1. BeRb4P2 in R-3m, (11-20) face, film thickness 14.4 Å: DFT (r2SCAN) IP 2.46 eV
2. Zr2Hf3S5Se5 in Cm, 2D form, 1-layer-thick film: DFT-LDA IP 5.98 eV
3. InSiTe3, sheet: DFT (r2SCAN) IP 5.51 eV
4. CsScMnBr6 in P312, (11-20) surface, 6.8 Å film: DFT (PBEsol) IP 6.11 eV